1. AgRu in R-3m, (11-20) surface, 9.5 Å film: DFT-LDA (remark: doubtful: it includes the strain energy of another functional's geometry) E_surf 2.17 J m⁻²
2. M'-type yttrium orthotantalate, Ir-for-Ta substitution (IrTa), 1/4 substitution: GGA-PBEsol energy of substitution 9.04 eV
3. AgCo2Ru(11-20) surface in P3m1, 3.9 Å thick: GGA-PBEsol E_surf 2.29 J m⁻²
4. ullmannite-type BiIrSe: rSCAN E_onset (α = 10 μm⁻¹) 1.456 eV, reflectance R at λ = 589 nm 55.11 %, optical constant n at 589 nm 4.950, 589 nm extinction coefficient 2.950, optical constant n at 193 nm 1.700, 193 nm extinction coefficient 2.502
5. Zn2NiPt6 in Fmmm: GGA-PBEsol minimum optical phonon frequency ω_min at the Γ point (imaginary modes negative) 91.26 cm^-1
6. VHf2C3(10-10) surface in P-3m1, 5.5 Å thick: PET-OMat-S (machine-learned potential) E_surf 2.75 J m⁻²
7. Zn4Ag2Ba3 in C2/m: BEEF-vdW (remark: doubtful: it includes the strain energy of another functional's geometry) formation enthalpy -0.29 eV per atom
8. MnVZr2Ge2(001) surface in P-4m2, 7.1 Å thick: GGA-PBEsol near-Fermi-level density of states (DOS, window half-width ≈ 0.2 eV) 1.061 states/eV per atom, spin polarisation in the vicinity of the Fermi level -6.04 %, max. atomic spin moment ms 1.812 Bohr magnetons
9. Al4N3P in Cmc21, O substituting for N (site 1 of 2), 1 in 18: HSE energy of substitution -1.32 eV
10. PdMgSrGe2 in I-4m2, In-for-Pd substitution (InPd), 1/5 substitution: WC near-Fermi-level density of states (DOS, window half-width ≈ 0.4 eV) 0.275 states/eV per atom
11. Ta4Mo5 in I4/mmm, Hf substituting for Ta, 1 in 12: r2SCAN+SOC (remark: doubtful: it includes the strain energy of another functional's geometry) energy of substitution 0.52 eV
12. Cu6CaO8 in Fm-3m, N-for-O substitution (NO), 1/32 substitution: r²SCAN unit-cell parameter a 9.148 Å, mean distance between the dopant and its 3 nearest neighbours 1.863 Å, change in average atomic volume -0.009 %
13. coesite (silicon(IV) oxide): HSE (remark: doubtful: it includes the strain energy of another functional's geometry) formation enthalpy -2.94 eV per atom [lab value: formation enthalpy = -907.6 kJ/mol (coesite, 298 K, assessed for consistency with phase equilibria)]
14. WPt9Cu2 in P4/mmm, neutral Cu-on-Pt antisite (site 3 of 4), 48-atom cell, from the pure elements: BEEF-vdW (remark: doubtful: it includes the strain energy of another functional's geometry) E_form -0.18 eV
15. CaCl2, (101) film, about 14 Å thick, with F for the outermost Cl: r²SCAN VBM depth below vacuum 6.21 eV
16. Cr3W2V in P4/mmm: MACE-MPA-0 (machine-learned potential) shear modulus (VRH average) 115.5 GPa, Young's modulus E in the Hill approximation 311.2 GPa, elastic tensor component C11 564.3 GPa, elastic tensor component C12 222.9 GPa, elastic tensor component C13 228.6 GPa, elastic tensor component C33 554.3 GPa
17. CaO2 in C2/c, (010) surface, 8.9 Å film: WC E_surf 1.50 J m⁻²
18. Ta2W3C5 in Amm2, neutral W vacancy (site 2 of 2), 30-atom cell, from the pure elements: PET-OMat-S (machine-learned potential) E_form 5.87 eV
19. Cu3La in P6_3/mmc: r2SCAN+SOC formation enthalpy -0.09 eV per atom
20. ordered In0.125Ga0.25Al0.625As in Cm, Tl-for-Al substitution (TlAl) (site 1 of 5), 1/10 substitution: evGW0@r2SCAN calculated largest eigenvalue gap in the neighborhood of the Fermi level 1.720 eV, calculated E_gap (HOMO-LUMO) 1.720 eV
21. AuPd3(100) surface in I4/mmm, 5.9 Å thick: GGA-PBEsol E_surf 1.81 J m⁻²
22. SnAu2Ba in P6_3/mmc, Ge-for-Sn substitution (GeSn), 1/8 substitution: GGA-PBEsol near-Fermi-level density of states (DOS, window half-width ≈ 0.4 eV) 0.495 states/eV per atom
23. Sb2Te5, neutral missing Te atom (VTe) (3-fold site) in a sheet, 35-atom host supercell, Sb-rich regime: SOGGA (remark: doubtful: it includes the strain energy of another functional's geometry) E_form 0.88 eV
24. Pd6InSn7 in Cm: r²SCAN near-Fermi-level density of states (DOS, window half-width ≈ 0.4 eV) 0.351 states/eV per atom, ΔE_mix vs. C2/m Pd3In4 and C2/m Pd3Sn4 -9.812 meV per atom